Simulation summary

Calculations on ordered HgS0.5Se0.5 (P-4m2) (+0.5% uniaxial deformation along [001]) with HSE yield a theoretical band gap of 0.0 eV.